DFT results

beta-Si3N4 (P6_3/m, No. 176), Pd_Si, spin-polarized, total moment 1 μB at charge state -3 and 0 μB at charge state -4 by r2SCAN (remark: an unsure charge correction) -> configuration-coordinate difference ΔQ between the q = -3 and q = -4 equilibrium geometries 3.55 amu^½ Å, largest shift in atomic position between the relaxed -3 and -4 charge states 0.30 angstrom
Ba-substituted m-phase Hf0.5Zr0.5O2 (P21/c) with a Ba cation fraction of 3.12% and a compensating O-vacancy fraction of 1.56%, fully relaxed, single Zr16Hf15BaO63 SQS by LDA -> mean static dielectric constant at fixed strain 18.8, ε_min^S (static, smallest principal value) 15.4, intermediate principal static dielectric constant (strain-clamped) 19.9, largest principal low-frequency dielectric constant, clamped (fixed strain) 20.9
amorphous InGaZnO_x (In/Ga/Zn molar ratio 1/1/2), O atom (bonded to 1 Ga and 2 Zn; 2.15 Å from the defect) at interstitial H (charge -1; as a hydroxyl; nearest metals Zn at 2.3 Å, Zn at 2.4 Å, In at 2.5 Å, Zn at 2.8 Å and Zn at 3.1 Å) by LAK on r²SCAN geometries (remark: such values missed their lab check; a learned potential made the glass; metals trap two of the electrons, and in HSE06 such forms are almost never as stable as charge +1) -> ¹⁷O quadrupole coupling constant (C_Q) 3.58 MHz
conversion of the ring species cyclo[CH2CH2CH2CH2CH]* to cyclo[CH2CH2CH2CHCH]* with release of H* onto Al/Sc-terminated Al3Sc(111) by rev-vdW-DF2 (remark: not checked against measurements) -> ΔEr (each adsorbed species calculated separately) -0.01 eV